Calculated properties

At the DFT-r2SCAN level, SrBiS2Cl (space group C2/m) shows an E_f of -1.54 eV/atom.

At the DFT-r2SCAN level, Sr2HgMoO6 (space group I4/m) shows an E_f of -2.25 eV/atom.

At the DFT-r2SCAN level, LiAgTe (space group F-43m) shows an E_f of -0.61 eV/atom.

At the DFT-HSE06 level, CuGaS2 (space group R-3m) shows an E_f of -0.52 eV/atom.

According to DFT-r2SCAN, CuZrP2 (space group P4/nmm) has an E_f of -0.85 eV/atom.

At the PET-OMAD-S (machine-learned potential) level, Cd3BeSeTe3 (space group Pmm2) shows an E_f of -0.40 eV/atom.

According to SOGGA11, LiAg2SbS4 (space group I-4) has an E_f of -0.23 eV/atom.

At the SevenNet-l3i5 (machine-learned potential) level, AgMnAlTe3 (space group P1) shows an E_f of -0.29 eV/atom.

According to DFT-r2SCAN, AgCoSe2 (space group I-42d) has an E_f of -0.16 eV/atom.

At the DFT-r2SCAN level, SrMg2InGe (space group I4mm) shows an E_f of -0.47 eV/atom.

According to RPA@r2SCAN, LiScO2 (space group I-42d) has an E_f of -3.03 eV/atom.

According to PET-OMat-S (machine-learned potential), HfTi2SnC4 (space group P3m1) has an E_f of -0.02 eV/atom.